compound  symmetry  functional  result  measured
Co5Ni26Si12  P321  DFT-r2SCAN  ρ_calc 7.79 g cm⁻³; energy above the convex hull of competing phases 32 meV atom⁻¹; cohesive energy 5.08 eV per atom; Fermi-level density of states 0.57 per eV per atom  -
LaAuSb  P63/mmc  r²SCAN+rVV10  ρ_calc 9.51 g cm⁻³; energy above the convex hull of competing phases 2 meV atom⁻¹; cohesive energy 4.72 eV per atom; Fermi-level density of states 0.04 per eV per atom  -
Li4SnS4  I-42m  r²SCAN+rVV10  ρ_calc 2.39 g cm⁻³; energy above the convex hull of competing phases 112 meV atom⁻¹; cohesive energy 3.58 eV per atom  Li4SnS4 (orthorhombic, Pnma): density = 2.6 g/cm³ (100 K, X-ray density)
ThNBr  P4/nmm  r²SCAN+D4  ρ_calc 8.41 g cm⁻³; energy above the convex hull of competing phases -335 meV atom⁻¹  -
Th3CN2  Immm  DFT-r2SCAN  ρ_calc 11.31 g cm⁻³; cohesive energy 7.15 eV per atom; Fermi-level density of states 0.376 per eV per atom  -
ReRh2Pt  P4mm  DFT-r2SCAN  ρ_calc 17.04 g cm⁻³; energy above the convex hull of competing phases 90 meV atom⁻¹; cohesive energy 6.10 eV per atom; Fermi-level density of states 1.09 per eV per atom  -
GaOCl  P4/nmm  r²SCAN+rVV10  ρ_calc 3.63 g cm⁻³; energy above the convex hull of competing phases 51 meV atom⁻¹; cohesive energy 4.15 eV per atom  -
LiAg2VO4  Pmn21  DFT-r2SCAN  ρ_calc 5.32 g cm⁻³; energy above the convex hull of competing phases 24 meV atom⁻¹; cohesive energy 4.59 eV per atom  -
Co2NiGa3  P21/m  DFT-r2SCAN  ρ_calc 9.03 g cm⁻³; cohesive energy 4.02 eV per atom; Fermi-level density of states 0.291 per eV per atom  -
Tl3SbO3  P21/c  r²SCAN+rVV10  ρ_calc 8.08 g cm⁻³; energy above the convex hull of competing phases 38 meV atom⁻¹; cohesive energy 3.61 eV per atom  -
HfTiZnN  Cmcm  DFT-r2SCAN  ρ_calc 9.30 g cm⁻³; energy above the convex hull of competing phases -13 meV atom⁻¹; cohesive energy 5.51 eV per atom; Fermi-level density of states 0.44 per eV per atom  -
ordered BeTe0.25Se0.75  P3m1  vdW-DF-cx  ρ_calc 4.50 g cm⁻³; energy above the convex hull of competing phases 39 meV atom⁻¹  -